DFT results

amorphous InGaZnO4 generated with a cooling rate of 270 K/ps, Ga atom (bonded to 4 O; 3.40 Å from the defect) at an O vacancy (charge +2; the missing O was bonded to 1 In, 1 Ga and 2 Zn; nearest metals Ga at 2.2 Å, In at 2.4 Å, Zn at 2.7 Å, Zn at 2.9 Å and Ga at 3.3 Å); LAK on r²SCAN geometries (remark: such values missed their lab check; a learned potential made the glass); ⁷¹Ga QCC (C_Q): 19.5 MHz
Pca21-phase ZrO2 with calcium on 3.12% of its cation sites, 1.56% of its O sites vacant to compensate and a further 1.56% vacant without compensation, stress-free, one quasi-random Zr31CaO62 cell, single domain, axis 1 the long one and 3 along the polarization as counted from fluorite; r²SCAN+rVV10 (remark: not checked against measurements); elastic stiffness constant C44: 81 GPa; elastic stiffness constant C55: 79 GPa; elastic stiffness constant C66: 110 GPa
an isolated pair of neutral Ta and Au atoms, lowest electronic state found, head-on collision, by centre-of-mass energy; scalar-relativistic Hartree-Fock (remark: not checked against measurements; lacks spin-orbit coupling, which matters here); distance of closest approach at 1 eV: 2.128 Å; distance of closest approach at 3 eV: 2.005 Å; distance of closest approach at 10 eV: 1.775 Å; distance of closest approach at 30 eV: 1.516 Å; distance of closest approach at 100 eV: 1.241 Å; distance of closest approach at 300 eV: 1.005 Å
single Rh adatom at a B-type step on Rh(111) with Cu in every other edge site; RPBE (remark: the same calculation in r2SCAN+rVV10 missed its lab check on metal adatoms; the adatom is metastable, as it's lower once it enters or rearranges the surface; the added element's arrangement is assumed); step-foot adsorption energy, E_ads = E(slab+atom) − E(slab) − E(atom): -4.349 eV